Computed values

trisilicon tetranitride in P31c, α-Si3N4-type structure, in shear on (0001) along [11-20], other stresses relaxed by r²SCAN (remark: the indices depend on the axes' setting, which may be turned 180° about c from the usual one) -> stiffness of the softest long-wavelength acoustic wave (at 35% shear strain) 26.0 GPa
trinickel aluminide in Pm-3m, L12 structure, in shear on (111) along [1-10], other stresses relaxed by GGA-PBEsol -> stiffness of the softest long-wavelength acoustic wave (at 10.5% shear strain) 15.4 GPa